At the RPBE at r2SCAN's lattice level, the F interstitial adjacent to the F interstitial in wurtzite GaN (No. 186) (charge -1, Cs symmetry, local vibrational mode: the 3rd highest of 4 found about its light atoms, shared by the defect's F and F, in a phonon gap) (remark: its lab check passed, but had no case like this) shows a ν_harm of 402 cm-1.
At the r2SCAN level, an O atom (bonded to 2 In and 2 Zn; 2.99 Å from the defect) at an O vacancy with one H 3.0 Å away (charge -1; as H on metal; the missing O was bonded to 1 Ga and 2 Zn; the metals nearest to the vacant site are Ga at 1.6 Å, Zn at 1.7 Å, Zn at 2.0 Å, Zn at 3.0 Å and Zn at 3.2 Å) in amorphous In-Ga-Zn oxide (In:Ga:Zn = 5:1:3) (remark: such values missed their lab check; a learned potential made the glass; it may ionize in a larger cell; metals trap two of the electrons, and in HSE06 such forms are almost never as stable as charge +1) shows a nuclear quadrupole coupling constant C_Q of ¹⁷O of 1.53 MHz and a quadrupole asymmetry parameter η of 0.74.
At the PBEsol level, H diffusion along the coincidence interface of Ru(0001) with O-terminated α-quartz SiO2(0001) (matched at 13:4 surface cells, rotated by 13.9°, SiO2 strained by -0.9% and -0.9%) (remark: the same calculation in r2SCAN missed its lab check; an idealized interface; metastable, as the host can rebuild around the defect; some host atoms leave their sites in the lowest form) shows a H interstitial migration barrier along [2-1-10] of 1.47 eV and a H interstitial migration barrier along [01-10] of 1.47 eV.
At the HISS level, an N vacancy with added OH near the interface of Al2O3 on GaN(0001) (1.5 Å into the GaN from interface 1, the Ga face, (0001), of GaN against Al2O3) (remark: one site in one model; the passivant doesn't stay bonded at the defect; the same calculation in HSE06 missed its lab check) shows a thermodynamic charge transition level ε(+2/0) referenced to the GaN valence band maximum of 2.51 eV.
At the HSE06 level, a vacancy on the Ga site near the interface of SiO₂ and GaN (1-100) (1.5 Å into the GaN from interface 2, at a site bonded to 4 N) (remark: one site in one model; the defect moves or rebonds away from this site) shows a net spin moment, q = +2 of 1 μ_B, a minimum N–N distance across the vacancy (q = +2) of 1.11 angstrom and a largest atomic Hirshfeld spin population, on Ga, charge state +2 of 0.21 μ_B.
According to harmonic transition-state theory on rev-vdW-DF2, the reaction Ru(CH2CHCHCH2)(PhEt)* + O* → Ru(CH2CHCHCH2)* + cyclo[C(CH2CH3)(O)CHCHCHCHCH]* on Ru(0001) (PhEt: ethylbenzene) (remark: this method missed its lab check on barriers; a bond is so stretched that an adsorbate may be little more than its pieces; the saddle is only one stage's, and another may be higher; a lower path, on which other bonds change too, may exist; the barrier may be far too high, as the path may not begin at the reactant's lowest pose; the path may not begin at the reactant's pose; DFT didn't follow the whole path) has a log10 of the site-normalized forward rate constant in s⁻¹ at unit coverages, 200 °C of -9.3, a log10 of the site-normalized forward rate constant in s⁻¹ at unit coverages, 300 °C of -5.5 and a log10 of the site-normalized forward rate constant in s⁻¹ at unit coverages, 400 °C of -2.8.
According to r2SCAN, interstitial Ti in amorphous SiO₂ (mean over cells' lowest sites) (remark: not checked against measurements; a learned potential made the glass) has a transition level ε(3+/2+) measured from the VBM of 1.13 eV, a transition level ε(2+/+) measured from the VBM of 2.30 eV and a transition level ε(+/0) measured from the VBM of 3.95 eV.
According to r2SCAN+rVV10//rev-vdW-DF2, the reaction Ir(C2H4)2(acac)(g) + 7/2 O2(g) → Ir(s) + 9 CO(g) + 15/2 H2(g) (acac: acetylacetonate) (remark: this method missed its lab check, putting depositions too far uphill) has a reaction energy (electronic) of -1.38 eV, a ΔG at 200 °C with each gas at 1 bar of -11.29 eV, a ΔG at 300 °C with each gas at 1 bar of -12.97 eV and a ΔG at 400 °C with each gas at 1 bar of -14.65 eV.
At the HISS level, a Sc substitutional on Si adjacent to the H interstitial in 4H-SiC (No. 186) (on the quasi-cubic site of Si, net spin 1 μB at charge -1 and 0 μB at charge -2, in a metastable form at charge -1) (remark: one charge is never the lowest (negative U); such barriers missed their lab check, and real ones can be far lower) shows a classical e⁻ capture barrier (CCD curve crossing, q_initial = -1) of 0.12 eV.
At the r2SCAN+rVV10 level, NO on S's site in free-standing monolayer 1T-HfS2 (remark: a lower bound, as the guest's own compounds aren't counted; not checked against measurements) shows a neutral formation energy, Hf-rich, with N from N₂ gas and O from O₂ gas of -3.48 eV and a neutral formation energy, S-rich, with N from N₂ gas and O from O₂ gas of -0.87 eV.
At the HSE06 level, tetragonal (P42/nmc) Hf0.5Zr0.5O2 with La on 6.25% of the cation sites and Cl on 3.12% of the anion sites (stress-free, one quasi-random Hf15Zr15La2O62Cl2 cell) (remark: not checked against measurements; the tetragonal cell is distorted, and is tetragonal only on average) shows a theoretical E_g (counting any defect levels) of 5.45 eV.
According to LAK on r2SCAN geometries, an In atom (bonded to 5 O; 2.45 Å from the defect) at an O vacancy (charge 0; the missing O was bonded to 4 In; nearest metals In at 1.9 Å, In at 2.0 Å, In at 2.4 Å, In at 2.5 Å and In at 3.6 Å) in amorphous In2O3 (remark: such values missed their lab check, which had only other elements; a learned potential made the glass; it may ionize in a larger cell) has a QCC C_Q for In-115 of 179 MHz.
According to HISS, a Zr substitutional on Ga adjacent to an O vacancy defect in β-Ga₂O₃ (No. 12) (on the Ga site with 6 O neighbours at a mean 2.00 Å and the O site with 3 Ga neighbours at a mean 1.87 Å, net spin 0 μB at charge +1 and 1 μB at charge 0) (remark: the pair isn't bound at some charges; from an extrapolated curve; such values missed their lab check) has a reorganization energy in charge state 0, from the optimized geometry of charge state +1 of 1.46 eV and a HR factor, q = 0, starting at the q = +1 geometry of 48.
At the r2SCAN level, diffusion of interstitial W in TaN (No. 189) shows a net Bader charge of the W atom in the transition state of 0.90 e, a W magnetic moment at the saddle point of 0 μ_B, a relaxation volume ΔV_rel at the transition state of 22.2 Å³, a nearest tungsten-nitrogen distance at the transition state of 2.12 angstrom and a nearest tungsten-tantalum distance at the transition state of 2.36 angstrom.
According to rev-vdW-DF2, atomic H adsorbed on Al/Ni-terminated NiAl(110) precovered with 3.2 PF3 per nm² (0.94 nm² cell) has a net Bader charge of the adsorbate of -0.40 e, a ΔΦ_ads of -0.02 eV and a harmonic ν_max of the adsorbate of 1104 cm-1.
According to transition-state theory with Eckart tunneling on r2SCAN-D4//ωB97X-D3(BJ), the gas-phase protolysis NbH3Cp2 + CH3OH → NbH3(CH3O)Cp + CpH (remark: the same calculation in ωB97M-V missed its lab check on rates) has a log₁₀[k_∞(100 °C)/(cm³ molec⁻¹ s⁻¹)] of -30.6, a log₁₀[k_∞(200 °C)/(cm³ molec⁻¹ s⁻¹)] of -27.1, a log₁₀[k_∞(300 °C)/(cm³ molec⁻¹ s⁻¹)] of -24.7 and a log₁₀[k_∞(400 °C)/(cm³ molec⁻¹ s⁻¹)] of -23.1.
At the r2SCAN+rVV10 level, the reaction O-W(NtBu)2(NMe2)* + H → O-W(NtBu)2(NMeCH2)* + H2 (hydrogen abstraction by a radical; following O-H* + W(NtBu)2(NMe2)2 → O-W(NtBu)2(NMe2)* + HNMe2; the grafted W is bonded to one O of the surface) on (101) surface of α-cristobalite SiO₂ with 4.9 Q³ silanols per nm² (1.63 nm² cell) shows a H–H separation in the transition state (bond formed in the reaction) of 1.10 angstrom, a TS bond length of the scissile C-H bond of 1.23 angstrom and a transition-state ν_imag (lower bound) of 837 cm-1.
According to RPBE-D3(0) on r2SCAN+rVV10 geometries, one He atom on free-standing monolayer h-BN with a 13-atom hole (the three rings about one B) whose 9 rim atoms each carry one H (remark: r2SCAN+rVV10 missed its lab check on the few such cases measured) has an adsorption energy at the physisorption minimum (negative for binding) of -0.048 eV.
According to HISS + transition-state theory with a kT/h prefactor, a Ge dangling bond (backed by three Si) near the interface of SiO2 on relaxed Si0.75Ge0.25(001) (0.5 Å into the Si0.75Ge0.25 from interface 2, total charge 0, reaction: Ge-H → bare Ge + H in a nearby bond) (remark: one path at one site in one model; more than one step, with one saddle converged; the same calculation in HSE06 missed its lab check) has a common logarithm of the forward rate coefficient in s⁻¹, with zero-point correction, at 125 °C of -19.3 and a common logarithm of the forward rate coefficient in s⁻¹, with zero-point correction, at 400 °C of -5.9.
At the LDA level, the polar Pca2₁ phase of Hf₀.₅Zr₀.₅O₂ with 6.25 cat.% La and 6.25 cat.% Ta ((001) film at -2% biaxial strain, one quasi-random Hf14Zr14La2Ta2O64 cell, uniform polarization reversal with oxygen crossing the cation planes, through Pbcm) (remark: not checked against measurements) shows an activation barrier for ferroelectric switching of 123.1 meV per formula unit, an energy offset of the reversed-polarization state from the starting state, without dopant migration of -0.4 meV per formula unit and a c-axis spontaneous polarization, half the polarization change on switching of 68.8 μC/cm2.
At the harmonic transition-state theory on rev-vdW-DF2 level, Mo(PF₃)₆* dissociation into Mo(PF₃)₅* and PF₃* on O-precovered Mo(110) (6.8 O/nm²) (1.75 nm² cell) (remark: this method missed its lab check on clean surfaces' barriers) shows a log₁₀ of the forward rate constant k_f (s⁻¹) at 200 °C of -1.4, a log₁₀ of the forward rate constant k_f (s⁻¹) at 300 °C of 1.2, a log₁₀ of the forward rate constant k_f (s⁻¹) at 400 °C of 3.1 and a log10 of the reactive sticking coefficient at 300 °C, neglecting site blocking by the layer of -12.0.
According to PBEsol on r2SCAN geometries, an extra Ag atom in amorphous Ta2O5 (charge +1, mean over cells) (remark: not checked against measurements; a learned potential made the glass; a lower path may be missing) has a barrier for 10 Å migration out of its deepest site of 1.09 eV.
At the rev-vdW-DF2 level, the reaction Hf(HN(CH3)2)(N(CH3)2)CpN* → Hf(N(CH3)2)CpN* + HN(CH3)2* on Hf/N-terminated HfN(100) (remark: this method missed its lab check; the barrier may be far too high, as the path may not begin at the reactant's lowest pose; no saddle, as the path falls straight to the products) shows a maximum energy along the proposed reaction path, relative to the adsorbed reactant of 0.78 eV.
According to r2SCAN, the recoil ejection of CuN from the surface of surface obtained by adding 6.1 N atoms per nm² to bare Cu(111) (kick along the outward normal to the group CuN as a whole with ligands that it shared with its neighbours, which has 5 Cu-Cu, 1 Cu-N and 3 N-Cu bonds to the surface and whose Cu is outermost, 0.66 nm² cell at 0 K) has a pre-recoil average Bader net charge of the copper atoms bonded to it of 0.36 e and a pre-recoil average Bader net charge of the nitrogen atoms bonded to it of -1.06 e.